GeSiO4 in Cmmm, +1.5% biaxial strain in the (001) plane; rigid-ion Morse (force field); energy relative to the unstrained structure 5.485 meV/atom; average in-plane stress (tensile positive) 6.355 GPa
SnPtS4, sheet, +3.6% biaxial strain in its plane; GGA-PBE; energy relative to the unstrained structure 28.75 meV/atom; mean in-plane 2D stress (positive = tensile) 3.097 N/m
alpha-Ti, biaxial ε_∥ = +0.8%, (0001) plane; PET-MAD-S 1.6 (machine-learned potential); energy relative to the unstrained structure 1.425 meV/atom; average in-plane stress (tensile positive) 1.633 GPa
hafnium zirconium vanadium nitride (HfZr4V2N7) in Cm, No. 8, biaxial ε_∥ = +2%, (001) plane; PET-MAD-S 1.6 (machine-learned potential); energy relative to the unstrained structure 12.07 meV/atom; average in-plane stress (tensile positive) 8.361 GPa
TiHf3CN3 in P4mm, No. 99, biaxial ε_∥ = -2%, (110) plane; MACE-MPA-0 (machine-learned potential); energy relative to the unstrained structure 18.27 meV/atom; average in-plane stress (tensile positive) -13.55 GPa
lead silicide (Pb3Si5) in Pmm2, No. 25, (001) plane strained biaxially by +2%, remaining dimensions unchanged; PET-OMat-S (machine-learned potential); energy relative to the unstrained structure 6.657 meV/atom; average in-plane stress (tensile positive) 1.858 GPa
Ba2ZrTiO6 in P4/mmm, -1% biaxial strain in the (100) plane; rigid-ion Morse (force field); energy relative to the unstrained structure 3.069 meV/atom; average in-plane stress (tensile positive) -3.626 GPa
barium yttrium tantalum oxide (Ba2YTaO6) in P4/mmm, No. 123, uniaxial strain ε = -1% along [110]; CHGNet 0.3.0 (machine-learned potential); energy relative to the unstrained structure 1.040 meV/atom; stress along the uniaxial loading direction (positive for tension) -2.147 GPa
SiO2 in I4/mmm, No. 139, uniaxial strain ε = -1% along [100]; r²SCAN; energy relative to the unstrained structure -0.023 meV/atom; stress along the uniaxial loading direction (positive for tension) 0.072 GPa
cobalt platinum germanide (CoPt3Ge4) in Pm, No. 6, biaxial ε_∥ = +0.8%, (010) plane; MACE-MPA-0 (machine-learned potential); energy relative to the unstrained structure 1.070 meV/atom; average in-plane stress (tensile positive) 1.334 GPa
hafnium titanium nitride (HfTiN2) in C2/m, No. 12, biaxial ε_∥ = +0.8%, (001) plane; MACE-MPA-0 (machine-learned potential); energy relative to the unstrained structure 2.054 meV/atom; average in-plane stress (tensile positive) 3.768 GPa
AgGaSn intermetallic in I4mm, No. 107, biaxial ε_∥ = -1%, (001) plane; MACE-MPA-0 (machine-learned potential); energy relative to the unstrained structure 0.589 meV/atom; average in-plane stress (tensile positive) -0.435 GPa